Simulation summary

DFT-r2SCAN gives sulfur trapped by the aluminum vacancy in tetragonal Al3Ru2 (#139) (symmetry-distinct Al site of lowest energy, 4 S–Ru and 5 S–Al contacts) a S vibrational energy ħω (lowest of three modes, frozen host lattice) of 39 meV, an intermediate ħω of the three localized S modes in a rigid host lattice of 40 meV and a highest vibrational mode energy ħω of S (host atoms fixed) of 40 meV.
DFT-r2SCAN predicts that cobalt substituting for silicon at the (211) twin boundary in C11b MoSi2 (solute on the Si site 2.5 Å away from the interface plane, boundary area of 0.85 nm² per solute atom) (remark: not checked against measurements) has an E_seg vs. substitutional solute in bulk MoSi2 (E_seg < 0: segregation favored) of -0.46 eV.
HSE06 ΔSCF predicts that an O atom (bonded to 2 Hf at 1.94 to 1.98 Å with an angle of 165°; 3.3 Å from the defect's centre; 2.3 Å into the amorphous HfO2 from the interface) at a Ge dangling bond (backed by two Ge and one O) with added F (charge 0; 0.2 Å into the amorphous HfO2 from the interface) in a stack of HfO2-on-germanium system with (001) substrate orientation (remark: atoms' shifts narrowly missed their lab check; one small model of the interface) has a ΔEB(O 1s) referenced to the average line position inside the a-HfO2 layer without the defect of -0.95 eV.
r²SCAN+rVV10 predicts that the etch step *Al + *NH2 + HCl(g) → *Al-Cl + NH3(g) (HCl turning NH2 into NH3; once the site has reacted with 1 HCl) on AlN(10-10), with one F on each top Al and one H on each top N (0.93 nm² cell) (remark: includes the relief of any strain from the step before) has a zero-point vibrational energy (ZPVE) correction to the reaction energy, with reactants and products at infinite separation of 0.01 eV.
r²SCAN on HSE06 geometries predicts that Cd on Ga's site in wurtzite GaN (P63mc) (charge 0, spin 1/2, about Cs symmetry, nucleus: Ga with 4 N at 1.91 to 1.95 Å, 4.77 Å from the atom with the most spin, mean of 2 alike) (remark: the isotropic part lacks core polarization; in a test radical the isotropic part was over 25% off the all-electron value) has an isotropic hf interaction constant a of ⁶⁹Ga of -16.2 MHz and an anisotropic part (A∥ − a_iso)/2 of the ⁶⁹Ga hyperfine interaction of 0.82 MHz.
RPBE//r²SCAN+rVV10 gives the removal of one surface atom as WO2Cl2(g) on initially bare m-WO3(001) after substitution of 2.8 O/nm² by 2 Cl per O removed (in-plane supercell area: 1.08 nm2) (remark: not checked against measurements; an upper bound) a lowest removal energy found among the sites, with any ligands supplied by the surface of 0.31 eV.
DFT-r2SCAN gives the Mo-decorated Σ5(001) twist GB in fcc-Rh (Rh-site substitution, solute areal density 2.77 nm⁻²) (remark: the solute changed the boundary's structure) a minimum Mo-Rh distance of 2.60 Å, a Bader charge on the molybdenum solute of 1.10 e and a grain boundary expansion relative to the clean boundary, measured along the boundary normal of 0.01 Å.
LAK on r²SCAN geometries predicts that a Zn atom (bonded to 4 O; 3.31 Å from the defect) at interstitial H (charge +1; as a hydroxyl; nearest metals Ga at 2.4 Å, Ga at 2.5 Å, Ga at 2.9 Å, Ga at 3.1 Å and Zn at 3.3 Å) in amorphous oxide of Ga and Zn in the atomic ratio 5:1 (remark: such values missed their lab check; a learned potential made the glass) has a nuclear quadrupole coupling constant C_Q of ⁶⁷Zn of -24.8 MHz.
DFT-r2SCAN gives an In atom (bonded to 5 O; 2.84 Å from the defect) at an O vacancy with one H 4.0 Å away (charge -1; as H on metal; the missing O was bonded to 2 In and 2 Zn; the metals nearest to the vacant site are In at 1.3 Å, In at 1.7 Å, In at 2.8 Å, Zn at 3.8 Å and Ga at 3.8 Å) in a-In–Ga–Zn–O with cation ratio In:Ga:Zn = 3:1:2 (remark: not checked against measurements; a learned potential made the glass; metals trap two of the electrons, and in HSE06 such forms are almost never as stable as charge +1; without the cell's charged background, about 0.2 eV higher per unit of positive charge; with the core hole its sign may differ) an initial-state In 1s core-level shift (CLS) from the mean In binding energy in the defect-free film of 0.01 eV and an In 1s binding energy shift without final-state effects, relative to the same atom in the absence of the defect of 0.03 eV.
DFT-r2SCAN gives an O atom (bonded to 1 Ga and 2 Zn; 2.86 Å from the defect) at an O vacancy (charge +2; the missing O was bonded to 1 Ga and 3 Zn; nearest metals Zn at 2.1 Å, Zn at 2.3 Å, Zn at 2.5 Å, Ga at 3.1 Å and Zn at 3.3 Å) in amorphous oxide of Ga and Zn in the atomic ratio 1:2 (remark: such values missed their lab check; a learned potential made the glass; includes a lasting rearrangement of the glass) a ¹⁷O quadrupolar coupling constant C_Q of 5.91 MHz and an electric-field-gradient (EFG) asymmetry η of 0.11.
r²SCAN+rVV10 gives an MFM capacitor at V = 0 (film: Pca21 ZrO2 (001), both electrodes: Mo (110)) (8 cation planes, body-centred cubic Mo strained to fit the film, ideally sharp interfaces, monodomain, P taken relative to cubic fluorite, top interface with 1/2 N added and 1/2 O removed per outermost cation, P toward the top interface) (remark: not checked against measurements) an out-of-plane polarization at the film center normalized to the bulk value of 84 %.
ωB97M-V with measured sublimation enthalpies and rev-vdW-DF2's formation energy of the solid predicts that the reaction Ni(iPr-amd)2(g) + Al(CH3)3(g) → NiAl(s) + HiPr-amd(g) + CH3CHCH2(g) + 5/3 CH3CCH(g) + CH3CN(g) + HCN(g) + 25/6 H2(g) (HiPr-amd: N,N'-diisopropylacetamidine, iPr-amd: N,N'-diisopropylacetamidinate) (remark: this method missed its lab check) has a ΔHr at 298 K of 4.95 eV.
LAK on r²SCAN geometries gives a Ga atom (with a share of the trapped electrons; neighbours O at 1.88, 1.91 and 2.04 Å; nearest metal Zn at 2.37 Å; 5.64 Å from the defect) at interstitial H (charge -1; as a hydroxyl; nearest metals Ga at 2.4 Å, Ga at 2.4 Å, Ga at 2.6 Å, Ga at 2.9 Å and Ga at 3.0 Å) in amorphous oxide of Ga and Zn in the atomic ratio 2:1 (remark: such values missed their lab check; a learned potential made the glass; metals trap two of the electrons; includes a lasting rearrangement of the glass) a quadrupole interaction constant C_Q of the ⁷¹Ga nucleus of -30.6 MHz and an electric-field-gradient (EFG) asymmetry η of 0.65.
PBEsol on rescaled r²SCAN geometries predicts that cleavage on the (100) plane of PdSi (Pnma) (MnP-type structure, axes b < a < c, a corrugated cut whose sides interlock by 0.03 Å, with Pd outermost on both sides, reconstructed in a cell of 6.13 × 6.91 Å) (remark: not checked against measurements) has a relaxed work of separation W_sep for the lowest-energy structure found with r2SCAN (both surfaces combined) of 3.39 J/m².
HSE06-D3(BJ)//r²SCAN+rVV10 gives the reaction O-H* + W(NtBu)2(NMe2)2 → O-W(NtBu)2(NMe2)* + HNMe2 (first ligand exchange) on hydroxylated monoclinic HfO2(-111) with 2.3 terminal and 2.3 bridging OH/nm² (1.31 nm² simulation cell) (remark: r2SCAN+rVV10 missed its lab check on barriers; a lower path may exist) an activation energy with respect to the adsorbed reactant of 0.17 eV, an ETS relative to separated reactants of -1.84 eV and a reverse activation energy from the adsorbed products of 0.01 eV.
rev-vdW-DF2 predicts that CH3CH2CH2 adsorbed on Al/Cu-terminated η2-CuAl(001) (axes b < c < a) has a Bader charge on the adsorbate (net) of -0.73 e, a ΔΦ_ads at an area of 1.23 nm² per adsorbate of 0.01 eV and a highest unscaled harmonic adsorbate frequency ω_max of 3000 cm⁻¹.
HSE06 on r²SCAN+rVV10 geometries gives HfO2 (polar orthorhombic Pca2₁) doped with Tm on 6.25% of the cation sublattice and charge-balanced by vacancies on 1.56% of O sites (stress-free, Hf30Tm2O63 SQS supercell, one configuration) (remark: not checked against measurements; 4f levels left out) a calculated VBM–CBM gap (counting any defect levels) of 4.94 eV.
HISS predicts that oxygen interstitial close to the amorphous ZrO2/amorphous Al2O3 interface (in a-ZrO2, 5.3 Å from interface 1, bonded to 3 Zr when q = +2 and to 3 Zr when q = -2, EF − E_VBM(a-ZrO2) = 0, O2 molecular reference) (remark: one site in one model; its depth differs with its charge; not checked against measurements) has a formation energy for a defect charge of +1 of -0.73 eV and a formation energy for a defect charge of -1 of 3.41 eV.
DD-PBE0 on r²SCAN geometries gives interstitial Ag in OH-containing a-SiO2 at one OH group per six Si (q = -1, midgap Fermi level, mean over the most stable site in each supercell) (remark: not checked against measurements; the glass is a bond-switching model) a solution energy relative to a free Ag atom of 2.07 eV.
r²SCAN+rVV10 predicts that ZrO2 (polar orthorhombic Pca2₁) doped with Nd on 6.25% of the cation sublattice and charge-balanced by vacancies on 1.56% of O sites ((001) layer biaxially strained by 0%, one Zr30Nd2O63 quasirandom cell, no configurational averaging) (remark: not checked against measurements) has a mean static dielectric constant at fixed strain of 25.8, a static dielectric constant perpendicular to the film plane at constant strain of 28.7, an ε∞ (mean) of 5.00, a long-axis (a) static dielectric constant, strain-clamped of 21.7, a static relative permittivity εr along the b axis at constant strain of 26.9 and a κ along the polar axis c (static, fixed strain) of 28.7.
r²SCAN+rVV10 predicts that initially clean rutile GeO2(110) with 5.6 O atoms per nm² each replaced by 2 Br atoms (in-plane supercell area: 1.07 nm2) (remark: a rebuilt layer, which a real surface needn't reach; from a provisional projection; sensitive to the slab's thickness) has a mean Br-Ge ICOHP for added bromine bonded to 1 Ge of -6.38 eV and an avg. Br-Ge bond order from ICOBI, added Br on 1 Ge of 0.92.
DFT-HSE06 predicts that V_O near the a-La2O3/a-HfO2 interface (5.4 Å deep in the a-HfO2 layer measured from interface 1, bonded to 3 Hf) (remark: one site in one model; the glass itself may hold the carrier; not converged with the cell's size; a lower structure may be missing; this method missed its lab check; includes rebonding) has a ΔQ between the relaxed geometries of charge states +2 and 0 of 19.8 amu^½ Å.
RPBE//r²SCAN+rVV10 gives the reaction Zr(OCH3)4* + 4 H* (on O) → Zr vacancy holding 4 H + Zr(OCH3)4(g) at a top Zr atom (originally bonded to 6 O) on clean (-111) facet of m-ZrO2 (in-plane supercell area: 1.33 nm2) (remark: not checked against measurements; a state may be metastable) an E_des of the etch product of 0.22 eV.
DFT-HSE06 predicts that an Al atom occupying a Zn lattice site next to H in an interstitial position in zincblende TeZn (minimum-energy configuration at every charge state) (remark: the pair may not be bound; not checked against measurements) has a change in charged-state formation energy at EF = VBM, q = +2, hydrostatic ΔV/V = -1.5% of 125 meV, a change in charged-state formation energy at EF = VBM, q = +2, hydrostatic ΔV/V = +1.5% of -123 meV, a ΔEf at +2% biaxial strain in the (001) plane, lowest-energy defect orientation, q = +2, EF = E_VBM of 17 meV, a change in defect formation energy at -1% strain under uniaxial stress along [110] for charge state +2, most favorable orientation, Fermi level at the VBM of 127 meV and a change in defect formation energy at +1% strain under uniaxial stress along [110] for charge state +2, most favorable orientation, Fermi level at the VBM of -5 meV.
r²SCAN+rVV10 gives a C atom (in C4H12NSi; bonded to 3 H and C; one of 2 alike) of reacted SiH2(NEt2)2 (split into C4H12NSi (on Si) and C4H10N (on Si)) on unpassivated silicon (100) in the p(2×2) tilted-dimer structure (at a coverage of 0.42/nm²) (remark: other products may be lower) a carbon–hydrogen bond length of 1.09 Å, an internuclear distance of the carbon-carbon bond of 1.51 Å and a vertical distance above the highest heavy atom of the adsorbate-free surface of 1.7 Å.
ωB97X-D3(BJ) gives the gas-phase ligand exchange Ni(CH2CHCH2)Cp + Al(N(CH3)2)3 → Ni(N(CH3)2)Cp + Al(CH2CHCH2)(N(CH3)2)2 a Ni-N distance (new bond, first product) of 1.79 Å, a Mayer bond index for the Ni-N bond formed in the first product of 1.02, a q_Ni (Hirshfeld, product 1) of 0.25 e, a newly formed Al–C bond distance in product 2 of 1.96 Å, a Mayer's bond order for the new aluminum-carbon bond in the second-listed product of 1.14 and a Hirshfeld charge on Al in the second product of 0.56 e.
LAK on r²SCAN geometries gives an O atom (bonded to 3 Ga; 2.77 Å from the defect) (the lower in coupling of 2 such) at interstitial H (charge -1; as H on metal; nearest metals Ga at 1.6 Å, Ga at 2.5 Å, Ga at 3.0 Å, Ga at 3.2 Å and Ga at 3.3 Å) in glassy Ga2O3 (remark: such values missed their lab check; a learned potential made the glass; usually not the lowest form at this charge; includes a lasting rearrangement of the glass) a ¹⁷O quadrupolar coupling constant C_Q of 5.98 MHz.
r²SCAN ΔSCF on r²SCAN+rVV10 geometries gives a Cl atom (in Cl2Si; bonded to Si; one of 2 alike) of reacted SiCl2 (turned into CH3Cl2Si (with CH3 from the slab, on Si)) on SiO2(101) (α-cristobalite, OSiMe3: 2.4 nm⁻², OH: 2.4 nm⁻²) (at a coverage of 0.61/nm²) (remark: its lab check passed, but had no case like this; one of several forms of this termination; other products may be lower) a Cl 2p3/2 BE (vs. E_vac of the adsorbate-free surface, one-point calibration to experiment) of 204.33 eV.
DFT-r2SCAN predicts that IrSi (Pnma) (MnP-type structure, axes b < a < c, in tension along [010], other stresses relaxed) has a length of the most stretched Ir–Si bond at 12.5% tensile strain of 2.641 Å and a length of the most stretched Ir–Si bond at 15% tensile strain of 2.658 Å.
DFT-r2SCAN predicts that a Zn atom (bonded to 4 O; 3.36 Å from the defect) at interstitial H (charge -1; as H on metal; nearest metals Zn at 1.8 Å, In at 2.0 Å, Zn at 2.6 Å, Ga at 2.8 Å and Ga at 2.9 Å) in a-In–Ga–Zn–O with cation ratio In:Ga:Zn = 1:3:2 (remark: not checked against measurements; a learned potential made the glass; usually not the lowest form at this charge; without the cell's charged background, about 0.2 eV higher per unit of positive charge; with the core hole its sign may differ) has an initial-state Zn 1s core-level shift (CLS) from the mean Zn binding energy in the defect-free film of 0.26 eV and a Zn 1s binding energy shift without final-state effects, relative to the same atom in the absence of the defect of -0.05 eV.
RPBE on r²SCAN geometries gives an Os atom occupying a Ti lattice site in hexagonal Si3Ti5 (#193) (lowest of the nonequivalent sites, elemental-reference or zero-vacancy-energy bounds for the rich limits, equilibrium with other compounds disregarded) (remark: not checked against measurements) a solution energy of Os under Ti-rich conditions, relative to bulk Os of 0.24 eV and a solution energy of Os under Si-rich conditions, relative to bulk Os of -0.96 eV.
DFT-r2SCAN predicts that Bi located at the Σ7 (321)[-111] symmetrical tilt grain boundary in body-centred cubic Mo (1 solute atom per 0.93 nm²) (remark: not checked against measurements) has an energy change on moving the solute from a substitutional site in bulk Mo to its most stable site on either fracture surface of -4.64 eV.